## tetragonal NbAs (space group I41md, No. 109)
r²SCAN+rVV10 results
G: 99 GPa
Young's modulus E: 250 GPa